Computed values

## BaLaNb2O7 (Imma), double counting: following, bands: r2scan, kelvin: 600
r²SCAN+DMFT at 600 K results
magnetic-ion contribution to the states at the poorer edge of the DMFT gap (0 if there is no gap or a wide band sets it): 0.00 %

## CPN3 (P63/mmc)
r²SCAN+rVV10 results
heat of formation: -0.15 eV per atom

## Ca4AuSb3 (P21/c)
r²SCAN results
computed band-gap energy: 0.92 eV

## trigonal TiVGaC (P3̄m1)
PBEsol+DMFT at 600 K with a fixed double counting, paramagnetic results
DMFT spectral gap in the paramagnetic state: 0.0 eV
effective mass enhancement from dynamical mean-field theory: 1.19
γ_DMFT per f.u.: 4.2 mJ/(mol K²)
largest unscreened (instantaneous) local moment along one axis within DMFT: 1.81 Bohr magnetons
maximum single-axis long-lived local moment of the paramagnetic phase from DMFT: 0.12 Bohr magnetons

## trigonal SmCuZnAs₂ (P3m1)
r²SCAN+U results
crystal density: 7.08 g/cm^3

## NaRh2NbO6 (P21/m)
r²SCAN+rVV10 results
crystal density: 6.54 g/cm^3
energy relative to competing phases: 34 meV per atom
atomisation energy per atom: 5.49 eV per atom

## tetragonal SrAcFeReO₆ (P4/mmm)
r²SCAN+U results
B_0: 182 GPa

## triclinic In₂Hf₂(Se₂)(P₂Se₆)Se₄ (P1̄)
r²SCAN+rVV10 results
energy relative to competing phases: 45 meV per atom
atomisation energy per atom: 3.95 eV per atom

## monoclinic Ba₃La₂Sb₄ (P2₁/c)
r²SCAN results
net magnetization: 0.00 Bohr magnetons per atom

## triclinic Na₂Se₂O₇ (P1̄)
HSE results
heat of formation: -1.06 eV per atom
lab value: Na2Se2O7 (phase not stated): formation enthalpy -1.2456 eV/atom (single crystal, 298.15 K, calorimetry)

## rhombohedral Ni₂SnRuO₆ (R3)
r²SCAN+U+rVV10 results
remark: the magnetic order is undecided
largest atom-resolved magnetic moment: 1.67 Bohr magnetons
J_s: 0.00 T

## monoclinic NbF (C2/m)
r²SCAN results
net magnetization: 0.00 Bohr magnetons per atom